Computed values

crystal; system; theory; remark; segregation energy at the most stable site, relative to the most stable site in bulk Ru (negative = bound) [eV]
N at the (101̄2)[12̄10] symmetric tilt grain boundary in hcp Ru; 1.46 at/nm² of solute; r2SCAN meta-GGA; this method missed its lab check; -1.08